{"formula": "non-defect O atom near the interface of a-InGaZnO₄ with an a-SiO₂ overlayer", "case": "1.6 Å into the amorphous SiO2 from interface 1, total charge +1, reaction: O-H → H on another O, sought towards the channel's middle", "xc": "r2SCAN + harmonic transition-state theory", "remark": "one path at one site in one model; only H's modes are counted, with one too many at the saddle; no tunnelling; not checked against measurements", "k_H/k_D for the reverse reaction at 125 °C": 2.7, "k_H/k_D for the reverse reaction at 400 °C": 1.7}
{"formula": "non-defect O atom near the interface of a-In₃GaZn₂O₈ with an a-Al₂O₃ overlayer", "case": "6.7 Å into the amorphous In3GaZn2O8 from interface 2, total charge +1, reaction: O-H → H on another O, sought towards the channel's middle", "xc": "r2SCAN + harmonic transition-state theory", "remark": "one path at one site in one model; only H's modes are counted; no tunnelling; not checked against measurements", "k_H/k_D for the reverse reaction at 125 °C": 3.5, "k_H/k_D for the reverse reaction at 400 °C": 2.2}
{"formula": "V_O near the a-HfO₂/a-Al₂O₃ interface", "case": "1.9 Å into the amorphous HfO2 from interface 1, total charge 0, reaction: the O vacancy + H2 → 2 H on its cations", "xc": "r2SCAN + harmonic transition-state theory", "remark": "one path at one site in one model; only H's modes are counted; no tunnelling; not checked against measurements", "k_H/k_D for the reverse reaction at 125 °C": 1.0, "k_H/k_D for the reverse reaction at 400 °C": 1.1}
{"formula": "O vacancy near the interface of HfO₂/SiO₂ on the (001) surface of Si", "case": "0.1 Å into the amorphous HfO2 from interface 2, the first interface of SiO2 with HfO2, total charge +1, reaction: H in the O vacancy → the vacancy + H on a nearby anion", "xc": "r2SCAN + harmonic transition-state theory", "remark": "one path at one site in one model; the products have a lower arrangement; only H's modes are counted, with one too many at the saddle; no tunnelling; not checked against measurements", "k_H/k_D for the reverse reaction at 125 °C": 2.2, "k_H/k_D for the reverse reaction at 400 °C": 1.5}
{"formula": "threefold-coordinated Si atom bonded to two O and one Si near the interface of SiO₂ on Si₀.₇₅Ge₀.₂₅(110) strained to the in-plane lattice constant of Si", "case": "1.4 Å into the amorphous SiO2 from interface 1, total charge 0, reaction: Si-H + H2O → Si-OH + H2", "xc": "r2SCAN + harmonic transition-state theory", "remark": "one path at one site in one model; the products have a lower arrangement; only H's modes are counted; no tunnelling; not checked against measurements", "k_H/k_D for the reverse reaction at 125 °C": 2.0, "k_H/k_D for the reverse reaction at 400 °C": 1.9}
{"formula": "Si dangling-bond defect of the Si_2O≡Si type near the interface of SiO₂ on Si(001)", "case": "1.2 Å into the Si from interface 1, total charge 0, reaction: Si• + H2S → Si-SH + H", "xc": "r2SCAN + harmonic transition-state theory", "remark": "one path at one site in one model; the bonds that change differ from those named; the released atom ends up bonded, not free; only H's modes are counted; no tunnelling; not checked against measurements", "k_H/k_D for the reverse reaction at 125 °C": 2.7, "k_H/k_D for the reverse reaction at 400 °C": 1.9}
{"formula": "oxygen monovacancy in the near-interface region of HfO₂/SiO₂ on (001) Si₀.₇₅Ge₀.₂₅ under Si-matched in-plane strain", "case": "0.3 Å into the Si0.75Ge0.25 from interface 1, the upper (001) face of Si0.75Ge0.25 against SiO2, total charge +1, reaction: Si-H-Si → Si-Si + H on a nearby anion", "xc": "r2SCAN + harmonic transition-state theory", "remark": "one path at one site in one model; the products have a lower arrangement; only H's modes are counted; no tunnelling; not checked against measurements", "k_H/k_D for the reverse reaction at 125 °C": 4.6, "k_H/k_D for the reverse reaction at 400 °C": 2.6}
{"formula": "defect-free O site near the amorphous Al₂O₃/bixbyite In₂O₃(001) heterointerface", "case": "0.1 Å into the amorphous Al2O3 from interface 1, total charge +1, reaction: O-H → H on another O, sought towards the channel's middle", "xc": "r2SCAN + harmonic transition-state theory", "remark": "one path at one site in one model; only H's modes are counted, with one too many at the saddle; no tunnelling; not checked against measurements", "k_H/k_D for the reverse reaction at 125 °C": 1.9, "k_H/k_D for the reverse reaction at 400 °C": 1.5}
{"formula": "an O vacancy near the interface of amorphous Al2O3 on amorphous InGaZnO4", "case": "0.4 Å into the amorphous Al2O3 from interface 2, total charge 0, reaction: the O vacancy + H2 → 2 H on its cations", "xc": "r2SCAN + harmonic transition-state theory", "remark": "one path at one site in one model; the H2 is bound to the site; only H's modes are counted, with one too many at the saddle; no tunnelling; not checked against measurements", "k_H/k_D for the reverse reaction at 125 °C": 1.0, "k_H/k_D for the reverse reaction at 400 °C": 1.0}
{"formula": "AsGaIn≡As• centre near the interface of Al₂O₃ on As-terminated In₀.₅Ga₀.₅As(001)", "case": "1.3 Å into the In0.5Ga0.5As from interface 1, the upper As-terminated (001) face of In0.5Ga0.5As against Al2O3, total charge 0, reaction: As-H + HF → As-F + H2", "xc": "r2SCAN + harmonic transition-state theory", "remark": "one path at one site in one model; an end point may not be fully relaxed; more than one step, with one saddle converged; only H's modes are counted, with one too many at the saddle; no tunnelling; not checked against measurements", "k_H/k_D for the reverse reaction at 125 °C": 1.0, "k_H/k_D for the reverse reaction at 400 °C": 1.0}
{"formula": "oxygen vacancy near the GeO₂/Ge(001) interface", "case": "0.6 Å into the amorphous GeO2 from interface 1, total charge 0, reaction: Ge-Ge + HF → Ge-F + H-Ge", "xc": "r2SCAN + harmonic transition-state theory", "remark": "one path at one site in one model; the bonds that change differ from those named; may include a change elsewhere in the stack; the products have a lower arrangement; only H's modes are counted, with one too many at the saddle; no tunnelling; not checked against measurements", "k_H/k_D for the reverse reaction at 125 °C": 0.8, "k_H/k_D for the reverse reaction at 400 °C": 0.9}
{"formula": "an O vacancy near the interface of SiO2 on the polar faces of GaN", "case": "1.2 Å into the amorphous SiO2 from interface 1, the Ga face, (0001), of GaN against SiO2, total charge +1, reaction: H in the O vacancy → the vacancy + H on a nearby anion", "xc": "r2SCAN + harmonic transition-state theory", "remark": "one path at one site in one model; the products have a lower arrangement; only H's modes are counted; no tunnelling; not checked against measurements", "k_H/k_D for the reverse reaction at 125 °C": 4.9, "k_H/k_D for the reverse reaction at 400 °C": 2.7}